First-principles data

compound	space group	case	theory	remark	result
MgCd4ZnS6	P3m1	-	DFT (r2SCAN)	without LO-TO splitting	ω_max(Γ) 379 1/cm
CaLaCd2	Fm-3m	-	r²SCAN+rVV10	-	ΔEf -0.4 eV atom⁻¹
ScTaP2	I41/amd	-	r²SCAN+SOC	-	ΔEf -1.1 eV atom⁻¹
KTlGe2Br6	R3	-	DFT-PBEsol	doubtful	static relative permittivity 48
TaSc2Ru3	P4/mmm	-	PET-MAD-S 1.6 (machine-learned potential)	-	wavenumber of the lowest-lying optical phonon at the Brillouin zone centre (negative if imaginary) 84.27 1/cm
AuAg2Zn	P4/mmm	-	optB88-vdW	-	wavenumber of the lowest-lying optical phonon at the Brillouin zone centre (negative if imaginary) 84.19 1/cm
Mo2SiGe3	C2	-	MACE-MPA-0 (machine-learned potential)	-	ΔEf -0.2 eV atom⁻¹
Hf4NiGa	I422	-	hybrid DFT (HSE06)	doubtful: it includes the strain energy of another functional's geometry	ΔEf -0.3 eV atom⁻¹
Li3Hf2ZrSe6	P-31m	-	SCAN+rVV10	-	ΔEf -1.5 eV atom⁻¹
Sr6SnPbNF	F-43m	-	DFT (LDA)	-	V/N 27 Å3/atom
Cd3Hg2S4Te	Imm2	external pressure of 2 GPa	hybrid DFT (HSE06)	-	computed energy gap 0.8 eV
Ca2SnTe3	P-3m1	-	DFT (LDA)	-	ΔEf -1.2 eV atom⁻¹
Ga2Si4O11	P-1	-	HSE06+D3(BJ)	-	computed direct band gap 5.636 eV; Hill-averaged shear modulus GH 32.98 GPa; E_VRH 84.88 GPa; Poisson's ratio (Hill) 0.287
KInCl2	R-3m	-	DFT (LDA)	doubtful: it relaxed to a cell whose proportions differ from the given one's by over 8%	average electron effective mass 0.39 m0
Hf3Te2	I4/mmm	+0.75% equibiaxial strain in (001)	HSE06+D3(BJ)	-	computed energy gap 0.0 eV
CaAsH	P21/m	-	hybrid DFT (HSE06)	-	average Ca-site bond length (3 nearest neighbors) 2.598 angstrom
Nb2Mo2CN2	Imm2	-	SevenNet-0 (machine-learned potential)	without LO-TO splitting	ω_max(Γ) 559 1/cm
MgHg2SSe2	P3m1	-	DFT (r2SCAN)	-	volumetric mass density 7.791 g/cm^3; average distance from each atom to its closest neighbor 2.758 angstrom; a-axis lattice constant 3.945 angstrom; cell length c 9.732 angstrom; average Hg-site bond length (6 nearest neighbors) 2.841 angstrom
AlIn6GaN8	P3m1	-	DFT (r2SCAN)	-	computed energy gap 0.4 eV
RbCs2OCl	P4/mbm	-	DFT (r2SCAN)	-	ΔEf -1.5 eV atom⁻¹
CaMgZnAl	F-43m	at 1.5 GPa	PET-MAD-S 1.6 (machine-learned potential)	without LO-TO splitting	ω_max(Γ) 262 1/cm
Zn2SnGeBi4	I-4	-	SevenNet-l3i5 (machine-learned potential)	-	second-order elastic constant C44 3.38 GPa; Poisson's ratio (Hill) 0.447; aggregate compressional wave velocity VP 2.433 km/s; shear sound speed (polycrystalline) 0.754 km/s; Debye characteristic temperature from elastic data 78.46 K
MgPt2Co	C2/m	-	DFT-PBEsol	-	V/N 14 Å3/atom
Al2Ga2As3Sb	Amm2	-	r²SCAN+SOC	-	average electron effective mass 0.16 m0
Al2Se5	I4/m	-	PET-MAD-S 1.6 (machine-learned potential)	-	V/N 25 Å3/atom
TiNb2Mn3	P4/mmm	+0.5% [100] uniaxial strain	SevenNet-l3i5 (machine-learned potential)	-	wavenumber of the lowest-lying optical phonon at the Brillouin zone centre (negative if imaginary) 80.37 1/cm
LiMgN3O6	R3m	-	hybrid DFT (HSE06)	-	computed energy gap 4.2 eV
Ca2AuSi	Fm-3m	-	TM	-	ΔEf -0.5 eV atom⁻¹
SnPb3SeTe3	R3m	-	DFT (r2SCAN)	doubtful: it includes the strain energy of another functional's geometry	ΔEf -0.5 eV atom⁻¹
Pd3Al	Pm-3m	-	hybrid DFT (HSE06)	-	density of electronic states g(E) within roughly 0.2 eV on either side of the Fermi level 0.561 states/eV per atom; Fermi-surface average of vF 4.612 10⁵ m/s
Zn3Cd2In2S8	F222	-2.4% equibiaxial strain in (001)	HSEsol	-	computed energy gap 2.3 eV
La2Pt2IBr	C2/m	-	HSE06+D3(BJ)	doubtful: it includes the strain energy of another functional's geometry	alloy formation enthalpy from the P-3m1 parent compounds LaPtI and LaPtBr 3.004 meV per atom